First-principles data

bixbyite In2O3, beryllium incorporated on the indium sublattice, charge 0, spin 1/2, on the In site with 6 O at a mean 2.19 Å, about C1 symmetry, nucleus: In with 6 O at 2.18 to 2.20 Å, 3.7 Å from the atom with the most spin by DFT-HSE06 (remark: a lower, rearranged state exists) => CQ(¹¹⁵In) 151 MHz, electric field gradient asymmetry parameter 0.16, net unpaired spin inside the atomic Voronoi polyhedron -0.001 electrons, site-projected net spin of s character (PAW sphere) -0.001 electrons, p contribution to the site's PAW-sphere spin magnetisation -0.001 electrons